DFT results

ZnCdHg2S3Se (space group Pm)
functional: Hartree-Fock
remark: doubtful: it includes the strain energy of another functional's geometry
mixing enthalpy with respect to Pm Cd2Hg2S3Se and Pm Zn2Hg2S3Se: 2.558 meV atom⁻¹